Computed values

With LAK on r2SCAN geometries, we obtain for an O atom (bonded to 2 In and 2 Zn; 2.86 Å from the defect) at an O vacancy holding one H (charge -1; as H on metal; the missing O was bonded to 2 In, 1 Ga and 1 Zn; nearest metals In at 1.3 Å, In at 2.1 Å, Ga at 2.3 Å, Zn at 2.7 Å and Ga at 3.4 Å) in amorphous InGaZnO4 (cooled at 3 K/ps) (remark: such values missed their lab check; a learned potential made the glass; metals trap two of the electrons, and in HSE06 such forms are almost never as stable as charge +1) a NQCC C_Q for ¹⁷O of 2.86 MHz.